Compound, Case, Method, Remark, Result
"(V_O + F) complex near the SiO₂/4H-SiC interface, polar faces", "depth 5.0 Å in a-SiO₂ from interface 1, on Si-face 4H-SiC (0001)", r2SCAN, one site in one model; not checked against measurements, "passivation energy (negative if exothermic) relative to molecular F₂, for E_F at the 4H-SiC mid-gap -4.47 eV; passivation energy using HF, liberating 1/2 H₂, negative when exothermic, with E_F at gap centre of 4H-SiC -1.66 eV"
a Si dangling bond (backed by three O) with added F near the interface of SiO2 on Si0.5Ge0.5(001) strained to Si, 3.2 Å into the amorphous SiO2 from interface 2, HISS, "one site in one model; the site was built around H, so may be tight; a lower structure may be missing; not checked against measurements", "E_pass (vs. F₂ molecules, E_F at Si₀.₅Ge₀.₅ midgap, exothermic if negative) -6.46 eV; passivation reaction energy (negative if exothermic) from HF, releasing 1/2 H₂, Fermi level at mid-gap of Si₀.₅Ge₀.₅ -3.42 eV"
V_N–F complex near the Al₂SiO₅/GaN(0001) interface, "1.5 Å from the Al₂SiO₅/Ga-face GaN(0001) interface (interface 1), on the GaN side", HSE06, one site in one model; the defect moves or rebonds away from this site; includes a wider rearrangement of the stack; not checked against measurements, "E_pass (vs. F₂ molecules, E_F at GaN midgap, exothermic if negative) -2.23 eV; passivation reaction energy (negative if exothermic) from HF, releasing 1/2 H₂, Fermi level at mid-gap of GaN 0.68 eV"